PBEsol run on CrPt6Cu (Fm-3m), under 4 GPa (remark: doubtful) finished: net magnetic moment = 0.3 μB/atom
HSE06 run on BaSrZn6In (P-3m1), P-3m1 order with 0% unlike pairs (remark: doubtful: it includes the strain energy of another functional's geometry) finished: formation energy = -0.2 eV/atom
WC run on Sc5Ag4Cd (P4/mmm) finished: density of states within about 0.2 eV of the Fermi level = 0.904 states/eV per atom
DD-RSH-CAM run on C7H6P2 (P2_1) finished: calculated band gap = 4.3 eV
PET-OMat-S (machine-learned potential) run on Ca4Pd4AlCd (Pmmm) finished: shear modulus (Hill average) = 22.37 GPa, Young's modulus (Hill average) = 59.54 GPa, Poisson's ratio (Hill average) = 0.331, longitudinal speed of sound in a polycrystal = 4.089 km/s, transverse speed of sound in a polycrystal = 2.056 km/s, elastic Debye temperature = 242.2 K
SevenNet-l3i5 (machine-learned potential) run on Mn2FeAl5 (Amm2) finished: bulk modulus = 117 GPa
HSE06+D3(BJ) run on C7H9NO2S (P1) finished: calculated band gap = 5.1 eV
r2SCAN run on Pb5S2Se2Te (C2/m) finished: volume = 29 Å³/atom